Computed values

solid Hf(C6H6NO)2(OiPr)2 (C6H6NO has SMILES Cc1cccc([O-])n1), molecular solid, space group: P21/c, formula units per primitive cell: 8, packing: hypothetical, from the Ti analog / PBE0-D4//rev-vdW-DF2 (remark: the same calculation in rev-vdW-DF2 missed its lab check on differences between like compounds) / static sublimation energy (no vibrations) 120.1 kJ/mol / sublimation enthalpy at 298 K (estimated as the static energy minus 2RT) 115.1 kJ/mol / D4 dispersion part of the static sublimation energy 126.1 kJ/mol
bare Ag(111) substrate, ordered monolayer of the carboxylic acid C12H22O2 (R-COOH → RCOO* + ½ H2, R = undec-10-enyl), 3.97 × 10¹⁴ molecules/cm², 2 per cell / rev-vdW-DF2 (remark: this kind of calculation missed its lab check; such changes were mostly too negative) / change in work function on coating 0.15 eV
beta-gallium oxide (space group C2/m, No. 12), N incorporated on the O sublattice complexed with C incorporated on the O sublattice, charge +1, at a 3-fold site of O, C1 symmetry, local vibrational mode: the highest of 2, mainly a stretch of N-C / HSE06 at r2SCAN's lattice (remark: its lab check passed, but had no case like this) / harmonic wavenumber 1521 cm-1
cubic indium oxide, O self-interstitial complexed with Hf incorporated on the In sublattice, charge -1, C1 symmetry, local vibrational mode: the 3rd highest of 5, mostly of atoms other than the defect's O / DFT-r2SCAN (remark: its lab check passed, but had no case like this; may lie within the host's longitudinal optical band) / harmonic wavenumber 664 cm-1 / harmonic wavenumber (80-site cell, one k-point) 687 cm-1 / harmonic wavenumber (¹⁸O in place of ¹⁶O at the defect's O) 660 cm-1
reaction RuCp2(g) + CH3CH(CH3)OH(g) → Ru(s) + 2 CpH(g) + CH3C(CH2)OH(g) / RPBE//rev-vdW-DF2 (remark: this method missed its lab check, putting depositions too far uphill) / reaction free energy with each gas at 1 bar (200 °C) 0.11 eV / reaction free energy with each gas at 1 bar (300 °C) -0.09 eV
clean monoclinic HfO₂(001) surface, Si atom (in H7NSi3; bonded to 3 H and N) of reacted trisilylamine (split into H8NSi3 (on Hf and O) and H (on Hf)), 0.95 nm⁻² coverage / r2SCAN on r2SCAN+rVV10 geometries (remark: the surface is metastable, as it has a lower form; other products may be lower) / Bader charge of Si (ground state) 2.71 e / Bader charge of Si (with the core hole, counting its charge) 2.04 e / adsorbate's gain of Bader electrons with the core hole (which overstates the charge transfer) 0.16
heavily doped GaP (F-43m) with 1.56% substitution of Ga by Si ([Si] = 3.9×10²⁰ cm⁻³), periodically repeated neutral dopants, lattice constants fixed at the undoped r2SCAN values, no SOC / DFT-r2SCAN (remark: the same calculation in HSE06 missed its lab check) / optical effective mass (undoped host with as many electrons in rigid bands) 0.396 m_e / unscreened plasma energy (undoped host with as many electrons in rigid bands) 1.16 eV
InGaZnO₄ with an amorphous structure, O atom (bonded to 2 Ga and 1 Zn; 3.70 Å from the defect) at an O vacancy with one H 2.7 Å away (charge -1; as H on metal; the missing O was bonded to 1 In and 2 Zn; the metals nearest to the vacant site are Zn at 1.2 Å, Zn at 1.8 Å, In at 2.3 Å, Ga at 2.9 Å and Ga at 2.9 Å) / HSE06 on r2SCAN geometries (remark: such values missed their lab check; a learned potential made the glass; metals trap two of the electrons, and in HSE06 such forms are almost never as stable as charge +1) / quadrupole coupling C_Q of ¹⁷O 6.39 MHz